At the r2SCAN+U+rVV10 level, InVI3 (R3c, #161) shows a G-modulus of 7 GPa and a Young modulus of 20 GPa.
According to HSE06, Cu5GaO4 (P-3m1, #164) has a total magnetic moment per atom of 0.00 Bohr magnetons per atom.
According to PBEsol, Zr8CoNi5Pd3Pb8 (R3m, #160) (remark: the magnetic order is undecided) has a total magnetic moment per atom of 0.07 Bohr magnetons per atom.
At the r2SCAN+rVV10 level, Cr2WSe5 (P312, #149) shows a density ρ of 6.68 g/cm3, an energy above the convex hull of competing phases of 65 meV per atom, an atomisation energy per atom of 4.36 eV atom⁻¹ and an electronic density of states at the Fermi level N(EF) of 0.20 per eV per atom.
According to r2SCAN+rVV10, LaPdSb3 (Pbcm, #57) has a formation enthalpy of -0.83 eV atom⁻¹.
At the r2SCAN+U level, TiGe2O4 (P42/mbc, #135) shows a cell volume per atom of 13.8 A^3/atom.
At the r²SCAN level, InZr2TiN5 (Cm, #8) shows a density ρ of 5.03 g/cm3, an energy above the convex hull of competing phases of 95 meV per atom, an atomisation energy per atom of 6.02 eV atom⁻¹ and an electronic density of states at the Fermi level N(EF) of 0.20 per eV per atom.
At the r²SCAN level, rutile IrO2 shows a G-modulus of 109 GPa and a Young modulus of 291 GPa.